DFT results

Calculations on tetragonal SrZn₂Ga₂ (I4/mmm) with r2SCAN yield a N(E_F) of 0.31 per eV per atom.

With r2SCAN+U, we obtain for NaCu3Ru4O12 (Im-3) a N(E_F) of 0.26 per eV per atom.

With r2SCAN+rVV10, we obtain for triclinic C₂₆H₂₂N₆S₈ (P1̄) a N(E_F) of 0.047 per eV per atom.

With r2SCAN, we obtain for tetragonal La₂Co₁₄B (P4₂/mnm) a N(E_F) of 0.82 per eV per atom.

With r2SCAN, we obtain for orthorhombic Ti₂Nb₅Ru (Pbam) a N(E_F) of 1.20 per eV per atom.

Calculations on monoclinic NiInZrSe₃ (P2₁/m) with r2SCAN yield a N(E_F) of 0.41 per eV per atom.

Calculations on monoclinic ordered Ni₃Ga₁.₅Al₀.₅ (P2₁/m) with r2SCAN yield a N(E_F) of 0.58 per eV per atom.

With r2SCAN, we obtain for monoclinic NiNb₄C₂S₄ (P2/m) a N(E_F) of 0.29 per eV per atom.